Simulation summary

r²SCAN gives crystalline Hf3WN4 on amorphous Al2O3 (remark: a learned potential made the glass; this method failed its lab check) a Φ_m,eff of 4.808 eV.

r²SCAN with hybrid band edges predicts that GaN covered by Zr0.9Al0.1O1.95 (remark: a learned potential made the glass; this method failed a lab check: barrier for electrons) has an electron tunneling barrier of 1.457 eV.

r²SCAN+rVV10 gives the tetragonal Mo5Si3(101)/cubic LaS(100) interface an interface separation energy of 1.94 J m-2, a minimum atom–atom distance between film and substrate of 2.50 angstrom and a work function difference (Mo5Si3 minus LaS) of 2.64 eV.

r²SCAN+rVV10 gives P-4m2 AlGaAs2(112) [zincblende (110)] on P-4m2 InGaP2(112) [zincblende (110)], fit 2 (remark: not checked against measurements) a ΔE_v (AlGaAs2 relative to InGaP2) of 0.10 eV and a ΔE_c (AlGaAs2 relative to InGaP2) of 0.09 eV.

r²SCAN+rVV10 with HSE06 band edges gives cubic ZnS(100) on a monoclinic AlGa3N4(010) [wurtzite (11-20)] substrate a ΔE_v (ZnS relative to AlGa3N4) of -0.19 eV and a ΔE_c (ZnS relative to AlGa3N4) of -0.52 eV.

r²SCAN+rVV10 predicts that the CsCl-type YAg(100)/tetragonal AlGaAs2(001) [zincblende (100)] interface (remark: this method failed a lab check: work of separation) has an interface separation energy of 2.33 J m-2.

HSE06 + SOC predicts that the Si0.15625Ge0.84375/Ge heterojunction, strained to Ge (001) has a ΔE_c (Ge relative to Si0.15625Ge0.84375) of -0.029 eV, a ΔE_v (Si0.15625Ge0.84375 relative to Ge) of -0.099 eV, a calculated bandgap of Si0.15625Ge0.84375 of 0.844 eV and a calculated bandgap of Ge of 0.716 eV.

r²SCAN+rVV10 predicts that the bcc Cs(110)/tetragonal LaCuOSe(100) interface (remark: this method failed a lab check: work of separation) has an interface separation energy of 0.46 J m-2.

r²SCAN+rVV10 with HSE06 band edges predicts that orthorhombic AuSn4(001) on top of tetragonal TbPO4(110) (remark: this method failed a lab check: a barrier's change between two metals on one substrate; 4f levels left out) has an electron injection barrier of 2.96 eV and a hole injection barrier of 4.95 eV.

r²SCAN+rVV10 predicts that the cubic NiAl(110)/cubic GeTe(100) interface has a minimum atom–atom distance between film and substrate of 2.37 angstrom and a potential step due to the interface dipole of 0.35 eV.

r²SCAN gives PtTe on a ZnO(0001) substrate an interface energy per unit area of 1.11 J m-2.

r²SCAN+rVV10 gives the orthorhombic YGe(001)/monoclinic La2Si2O7(001) interface a minimum atom–atom distance between film and substrate of 2.21 angstrom and a potential step due to the interface dipole of -0.02 eV.